Computed values

1. Ni₂O₆Sr₃ (space group I4/mmm, tetragonal): HSE06 calculated band gap E_g 0.00 eV
2. Co₅Ga₄Mn (space group P4/mmm, tetragonal): r2SCAN mean interband ε″ (800–2500 nm) 25
3. C₇H₈Cl₃N (space group P2₁/c, monoclinic): r²SCAN+rVV10 shifted to the HSE06 gap threshold energy for direct absorption of 1 per micrometer 3.98 eV, calculated absorption edge offset above E_g 0.07 eV, threshold energy for direct absorption of 10 per micrometer 4.04 eV, direct absorption coefficient at 589 nm 0.00 per μm, ideal PCE at 0.5 μm absorber thickness (direct transitions only) 0.0 %
4. Ca₃In₂P₄ (space group Pnnm, orthorhombic): r²SCAN with spin–orbit coupling E_g (r2SCAN+SOC) 1.15 eV
5. Ta₂Te₄V (space group C2/m, monoclinic): r2SCAN calculated E_g (with SOC) 0.00 eV
6. C14 Laves phase DyTc₂: r2SCAN interband contribution to ε_2 at 0.5 eV 107, interband contribution to ε_2 at 0.75 eV 89, interband contribution to ε_2 at 1 eV 66, interband contribution to ε_2 at 1.25 eV 50, interband contribution to ε_2 at 1.5 eV 42, interband contribution to ε_2 at 2 eV 29
7. Sc2MgIr4Al (space group P4/mmm): r2SCAN (remark: metallic, and in good metals electrons carry most of the heat) K/μ 2.02, longitudinal sound velocity 5.03 km/s, sound velocity v_T (shear mode) 2.74 km/s, average acoustic velocity 3.06 km/s, θ_Debye 367 K, κ_min 0.95 W/(m K)
8. At₃Br₃Zr₂ (space group P6̄2m, hexagonal): r²SCAN+rVV10 number of electrons in occupied 4d states per Zr atom 2.8, centroid of the occupied Zr 4d PDOS (E_VBM = 0) -3.69 eV, number of electrons in occupied 6p states per At atom 5.2, centroid of the occupied At 6p PDOS (E_VBM = 0) -3.44 eV, number of electrons in occupied 4p states per Br atom 5.3, centroid of the occupied Br 4p PDOS (E_VBM = 0) -4.88 eV